DFT results

Ta_5/ML-MoSe2 (ML = monolayer), most stable flat-lying geometry | r2SCAN+rVV10 (remark: the flat form isn't level) | minimum Ta-Ta interatomic distance in the cluster 2.50 angstrom | shortest adsorbate–Se(surface) distance 2.49 angstrom | cluster charge by Bader (QTAIM) partitioning 2.12 e | net Hirshfeld spin moment of the cluster 1.8 μ_B | cluster/support interaction energy with the isolated cluster kept at its adsorbed geometry (positive for attraction) 6.03 eV